Calculated properties

crystal  symmetry  functional  reflectance dip wavelength [nm]  dip reflectance [%]
SrIn3  Pmmn  r²SCAN  600  63
ScHfNi4  #216  r²SCAN  420  50
Hf2NiPdCu2Al2  #115  r²SCAN  500  36
Nb4NiAs  P4/mcc  r²SCAN  420  52
Sr5Rh3  #193  r²SCAN  560  45
V3Ga2N  #213  r²SCAN  430  43
NiRh2Te4  Fd-3m  r²SCAN  520  48
RuRhSn4  I4/mcm  r²SCAN  520  42
Ce2NiO2Se2  P-4m2  r²SCAN  520  18
NdPt  #62  r²SCAN  660  41
Ga3Bi  #221  r²SCAN  520  77
Ca2PdSi  #160  r2SCAN+rVV10  480  34
Pt2ZrAl  #194  r²SCAN  600  36
Ba2Zn2Ga3  #12  r²SCAN  390  47
Mg5In2Si2  #64  r²SCAN  560  61
HfCuZn2  #63  r²SCAN  480  42